Calculated properties

## aluminum nitride (AlN), uniaxial strain ε = +3% along [11-20]
DFT (PBE) results
hole mass (harmonic mean over directions): 0.647 m_e
energy relative to the unstrained cell: 8.903 meV/atom
uniaxial stress, positive in tension: 8.891 GPa